Calculated properties

Calculations on trigonal TiP2O6F2 in P-3m1, trigonal with G0W0+BSE yield a binding energy of the lowest direct exciton of 1.338 eV, an energy of the lowest bright exciton of 4.201 eV and a refractive index at 589 nm with excitons of 1.770.

With HSE06+BSE, we obtain for trigonal LiAcFeH6 in P3m1, trigonal a binding energy of the lowest direct exciton of 0.656 eV.

With HSE06+BSE, we obtain for beta-BeO (-1% [100] uniaxial strain) a binding energy of the lowest direct exciton of 0.745 eV, an energy of the lowest bright exciton of 8.576 eV and a refractive index at 589 nm with excitons of 1.753. Experiment gives unstrained BeO (bromellite (wurtzite type), P63mc) a refractive index of 1.719 (at 589 nm). Experiment gives unstrained BeO (wurtzite, P63mc) an exciton binding energy of 175 meV.

Calculations on tetragonal zircon BiVO4 in I41/amd with HSE06+BSE yield a binding energy of the lowest direct exciton of 0.463 eV, an energy of the lowest bright exciton of 3.268 eV and a refractive index at 589 nm with excitons of 2.469. Measurements on BiVO4 (phase not stated) find a refractive index of 2.45 (single crystal, at 670 nm, mean refractive index).